Compound & System & Method & Remark & ²⁷Al isotropic hyperfine coupling constant [MHz] & ²⁷Al anisotropic hyperfine constant b (A∥ = a + 2b) [MHz] \\
\hline
AlN (aluminium nitride) & Ga-Y pair (Ga$_{\mathrm{Al}}$–Y$_{\mathrm{Al}}$), charge +1, spin 1/2, about C1 symmetry, nucleus: Al with 4 N at 1.85 to 1.90 Å, 5.23 Å from the atom with the most spin & HSE06 hybrid DFT & the isotropic part lacks core polarization & 4.28 & -0.17 \\